MgNi3PdAg4 in Imm2 by SevenNet-l3i5 (machine-learned potential) -> enthalpy of formation 0.06 eV/atom
Mg2C3 in #12, (010)-oriented surface, film thickness 9.3 Å by PBEsol -> calculated Eg 1.72 eV
WNi2 in P6/mmm by HSE06 -> DOS near EF (about ±0.2 eV) 0.519 states/eV per atom, avg. Fermi velocity vF 6.243 10⁵ m/s
SrMg2Ti2O7 in #44, neutral missing oxygen atom (next to 2 Ti), supercell size: 24 atoms by r2SCAN -> average outward displacement of the defect's nearest neighbors -0.025 Å, maximum host-atom displacement Δr_max 0.099 Å
Ba2NiF6, thin (0001)-oriented layer, roughly 9 angstroms thick, using the ordered phase's crystallographic axes, outermost barium atoms replaced by strontium by PBEsol -> magnetization M 0.22 μB/atom
CaLaAl2Si2 in #164, sodium replacing calcium, site fraction 1/4 by LDA+SOC -> ΔE_sub 1.75 eV
Zr2TaSiC4 in #156, (11-20)-oriented surface, film thickness 5.1 Å by PET-MAD-S 1.6 (machine-learned potential) -> surface energy per unit area 1.86 J/m^2
NiAs-type TiSe in P63/mmc by optB88-vdW -> DOS near EF (about ±0.4 eV) 0.738 states/eV per atom